| crystal | symmetry | case | theory | DOS within ~0.4 eV of EF [states/eV per atom] |
|---|---|---|---|---|
| IrGe2 | Fm-3m | neutral Ge-site vacancy, 24-atom cell | DFT-HSE06 | 0.409 |